DFT (r2SCAN) run on cerium rhodium silicide CeRhSi2 [Cmcm] finished: average volume per atom = 18.5 Å³/atom
hybrid DFT (HSE06) run on SrZnAs2O7 [P21/c] finished: calculated min. direct gap = 5.17 eV, calculated density = 4.47 g cm⁻³, decomposition energy ΔE_d (compound minus competing phases) = 8 meV per atom
hybrid DFT (HSE06) run on pyrochlore calcium pyrotantalate finished: calculated min. direct gap = 3.79 eV
RPA on RPBE's orbitals, for r2SCAN's lowest face run on B20 cobalt monosilicide [P213] finished: surface energy γ (RPA) = 2.16 J m-2
DFT (r2SCAN) run on Rh-Ta-Ga compound Rh2TaGa [I4/mmm] finished: shear elastic modulus = 84 GPa, Young's modulus E = 226 GPa
DFT (r2SCAN) run on (210)-oriented orthorhombic cobalt monophosphide surface finished: work function Φ = 5.20 eV
DFT (r2SCAN) run on potassium sulphate [Pnma] finished: calculated density = 2.69 g cm⁻³, decomposition energy ΔE_d (compound minus competing phases) = -201 meV per atom, E_coh = 4.34 eV/atom; vs experiment: density = 2.663 g/cm³ (arcanite, 298 K)
DFT (r2SCAN) run on Sc-Pd-Sn compound ScPd6Sn [Fm-3m] finished: shear elastic modulus = 63 GPa, Young's modulus E = 168 GPa
r2SCAN+U run on (110)-oriented manganese metasilicate surface [C2/c] finished: ionisation energy = 6.12 eV
DFT (r2SCAN) run on Mg-Zr-Tc compound MgZr3Tc2 [P4/mmm] finished: elongation of the Wulff polyhedron = 1, equilibrium morphology flatness = 1.71, proportion of the equilibrium particle surface occupied by the dominant facet type = 38.1 %, Wulff-averaged surface energy = 1.61 J m-2, formation energy ΔE_f for a 5 nm crystallite = -0.035 eV/atom, equilibrium crystal shape (ECS) sphericity Ψ = 0.89
DFT (r2SCAN) run on Nd2CuGe3 [Fmmm], (113) surface finished: surface energy σ = 1.14 J m-2
r2SCANh run on phenacite-type germanium nitride finished: calculated band gap = 3.59 eV
hybrid DFT (HSE06) run on aluminum vanadium tungsten oxide Al15VW8O48 [P312] (remark: the magnetic order is undecided) finished: magnetization M = 0.03 μB per atom
hybrid DFT (HSE06) run on Al3O3N [R-3m] finished: calculated min. direct gap = 5.86 eV
DFT (r2SCAN) run on Ag4TeO5 [C2/c] finished: magnetization M = 0.00 μB per atom
DFT (r2SCAN) run on Ni-Rh compound Ni7Rh3 [C2/m] finished: calculated density = 10.19 g cm⁻³, decomposition energy ΔE_d (compound minus competing phases) = 16 meV per atom, E_coh = 4.88 eV/atom, N(E_F) = 1.08 per eV per atom